Computed values

We ran GGA-PBEsol on BiCuTeSe in R3m, rhombohedral and found that its bulk modulus K is 61 GPa. When Tl2MnTeO6 in P-31c, trigonal is calculated with r²SCAN, the bulk modulus K is 28 GPa.